Calculated properties

At the HSE06 hybrid DFT level, scandium at the aluminum position in rhombohedral lanthanum aluminum oxide (net spin 1 μB at charge +1 and 0 μB at charge 0) (remark: such values missed their lab check) shows an effective phonon energy (charge +1, along the +1/0 configuration coordinate) of 27 meV, a relaxation energy (charge 0, from the geometry of charge +1) of 1.17 eV, a Huang Rhys factor (charge 0, from the geometry of charge +1) of 29, an effective phonon energy (charge 0, along the +1/0 configuration coordinate) of 35 meV and an emission width at 0 K (electron capture at charge +1) of 0.59 eV.

At the HSE06 hybrid DFT level, the aluminum-beryllium pair (Al_Ga–Be_Ga) in hexagonal gallium(III) nitride (net spin 1 μB at charge 0 and 0 μB at charge -1) (remark: such values missed their lab check) shows an effective phonon energy (charge 0, along the 0/-1 configuration coordinate) of 36 meV, a relaxation energy (charge -1, from the geometry of charge 0) of 1.19 eV, a Huang Rhys factor (charge -1, from the geometry of charge 0) of 22, an effective phonon energy (charge -1, along the 0/-1 configuration coordinate) of 50 meV and an emission width at 0 K (electron capture at charge 0) of 0.45 eV.

According to r2SCAN meta-GGA, a hafnium–oxygen divacancy (Vac_Hf–Vac_O) in monoclinic hafnium dioxide (on the O site with 3 Hf neighbours at a mean 2.08 Å, net spin 2 μB at charge +2 and 1 μB at charge +1) (remark: one charge would lose its carrier to a band; such values missed their lab check) has an effective phonon energy (charge +2, along the +2/+1 configuration coordinate) of 25 meV, a relaxation energy (charge +1, from the geometry of charge +2) of 1.20 eV, a Huang Rhys factor (charge +1, from the geometry of charge +2) of 32, an effective phonon energy (charge +1, along the +2/+1 configuration coordinate) of 32 meV and an emission width at 0 K (electron capture at charge +2) of 0.52 eV.

According to HSE06 hybrid DFT, yttrium at the titanium position in rutile (titania) (net spin 1 μB at charge 0 and 0 μB at charge -1) (remark: depends on the cell's size; such values missed their lab check) has an effective phonon energy (charge 0, along the 0/-1 configuration coordinate) of 31 meV, a relaxation energy (charge -1, from the geometry of charge 0) of 1.41 eV, a Huang Rhys factor (charge -1, from the geometry of charge 0) of 36, an effective phonon energy (charge -1, along the 0/-1 configuration coordinate) of 34 meV and an emission width at 0 K (electron capture at charge 0) of 0.57 eV.